Calculated properties

formula; symmetry; case; theory; remark; result; measured
monoclinic Cr₄ZrVC₄; C2/m, #12; -; DFT-LDA; -; "electronic density of states near the Fermi level (within about 0.2 eV) 0.981 states/eV per atom; maximum site-projected spin moment 0.000 Bohr magnetons"; -
NaCl-type ErAs; -; -; GGA-PBEsol; not the ground state; "electronic density of states near the Fermi level (within about 0.2 eV) 3.762 states/eV per atom; Fermi velocity averaged over the Fermi surface 0.701 10⁵ m/s; spin polarization P close to the Fermi level -90.58 %; maximum site-projected spin moment 2.633 Bohr magnetons"; -
hexagonal LiB; P6₃/mmc, #194; -; optB88-vdW; -; "electronic density of states near the Fermi level (within about 0.2 eV) 0.151 states/eV per atom; Fermi velocity averaged over the Fermi surface 5.735 10⁵ m/s"; -
WNb2; P-3m1; -0.5% biaxial strain in the (0001) plane; DFT-LDA; -; electronic density of states near the Fermi level (within about 0.2 eV) 0.928 states/eV per atom; -
trigonal ZrWN₂; P-3m1, #164; -; LAK; -; "electronic density of states near the Fermi level (within about 0.2 eV) 0.258 states/eV per atom; Fermi velocity averaged over the Fermi surface 3.999 10⁵ m/s"; -
rock-salt BP; -; -; GGA-PBE; -; "electronic density of states near the Fermi level (within about 0.2 eV) 0.376 states/eV per atom; Fermi velocity averaged over the Fermi surface 11.09 10⁵ m/s; E − EZB 1067 meV/atom"; -
tetragonal V₂CN; P4/mmm, #123; (110)-plane biaxial strain: -2.4%, cell clamped out of plane; DFT-LDA; -; "electronic density of states near the Fermi level (within about 0.2 eV) 0.571 states/eV per atom; Fermi velocity averaged over the Fermi surface 5.099 10⁵ m/s; strain-induced change in total energy 28.73 meV/atom; mean biaxial stress (tension positive) -24.94 GPa"; -
fcc Cu; -; -; r²SCAN+rVV10; -; "electronic density of states near the Fermi level (within about 0.2 eV) 0.282 states/eV per atom; Fermi velocity averaged over the Fermi surface 11.53 10⁵ m/s; GH 60.06 GPa; VRH Young's modulus 161.5 GPa; elastic constant C11 211.9 GPa; elastic constant C12 153.8 GPa"; shear modulus 44.1 GPa (polycrystal, 298 K, annealed), Young's modulus 129.8 GPa (fcc), C11 170 GPa (fcc), C12 121 GPa (fcc, single crystal, 298 K)
hcp Cd; P63/mmc; at 2 GPa; GGA-PBEsol; -; "electronic density of states near the Fermi level (within about 0.2 eV) 0.214 states/eV per atom; Fermi velocity averaged over the Fermi surface 13.64 10⁵ m/s"; -
Li4BaMgSi2; Pmm2; -3.6% biaxial strain in the (100) plane; r2SCAN meta-GGA; doubtful; electronic density of states near the Fermi level (within about 0.2 eV) 0.099 states/eV per atom; -
CsNbSe3; Pm-3m; -; r2SCAN meta-GGA; -; electronic density of states near the Fermi level (within about 0.2 eV) 0.436 states/eV per atom; -
TaNbN2; Pmm2; -; r2SCAN meta-GGA; -; electronic density of states near the Fermi level (within about 0.2 eV) 0.040 states/eV per atom; -
tetragonal HfSiTe; P4/nmm, #129; -; r²SCAN+rVV10; -; electronic density of states near the Fermi level (within about 0.2 eV) 0.215 states/eV per atom; -
fluorite-type Al₂Cu; -; -; rSCAN; -; "electronic density of states near the Fermi level (within about 0.2 eV) 0.269 states/eV per atom; Fermi velocity averaged over the Fermi surface 11.88 10⁵ m/s"; -
tetragonal TiMoN; I4₁md, #109; -; LDA (VWN); -; electronic density of states near the Fermi level (within about 0.2 eV) 0.873 states/eV per atom; -
C15 LuNi₂; -; -1.6% axial strain in the [001] direction; GGA-PBE; -; "electronic density of states near the Fermi level (within about 0.2 eV) 0.674 states/eV per atom; strain-induced change in total energy 1.461 meV/atom; uniaxial stress (tension positive) -1.785 GPa"; -
rhombohedral Mo₃Cr₃Si₂; R32, #155; -3% axial strain in the [0001] direction; GGA-PBEsol; -; "electronic density of states near the Fermi level (within about 0.2 eV) 0.641 states/eV per atom; strain-induced change in total energy 13.31 meV/atom; uniaxial stress (tension positive) -10.88 GPa"; -
CuZnNI; R3m; -; r2SCAN meta-GGA; -; "electronic density of states near the Fermi level (within about 0.2 eV) 0.748 states/eV per atom; Fermi velocity averaged over the Fermi surface 2.959 10⁵ m/s"; -
monoclinic IrPt₃Si₄; Pm, #6; (010)-plane biaxial strain: +2.4%, cell clamped out of plane; GGA-PBE; -; "electronic density of states near the Fermi level (within about 0.2 eV) 0.267 states/eV per atom; strain-induced change in total energy 21.54 meV/atom; mean biaxial stress (tension positive) 8.852 GPa"; -
bcc Mo; -; (001)-plane biaxial strain: +1.5%, cell clamped out of plane; RPBE; -; "electronic density of states near the Fermi level (within about 0.2 eV) 0.638 states/eV per atom; Fermi velocity averaged over the Fermi surface 7.626 10⁵ m/s"; -
tetragonal Co₂NiGaN; P4/mmm, #123; -; BLYP; -; "electronic density of states near the Fermi level (within about 0.2 eV) 0.717 states/eV per atom; spin polarization P close to the Fermi level -35.75 %; maximum site-projected spin moment 0.833 Bohr magnetons"; -
FeB-type YNi; Pnma, #62; ε_biax = +0.8% in the (001) plane; GGA-PBEsol; -; "electronic density of states near the Fermi level (within about 0.2 eV) 0.750 states/eV per atom; strain-induced change in total energy 0.822 meV/atom; mean biaxial stress (tension positive) 0.846 GPa"; -
monoclinic WMo₃N₄; C2/m, #12; applied [100]–[010] shear of +4.5%; GGA-PBE; -; "electronic density of states near the Fermi level (within about 0.2 eV) 0.464 states/eV per atom; strain-induced change in total energy 16.44 meV/atom; tangential stress 11.47 GPa"; -
orthorhombic MoCo₂B₄; Immm, #71; -; GGA-PBE; -; electronic density of states near the Fermi level (within about 0.2 eV) 0.264 states/eV per atom; -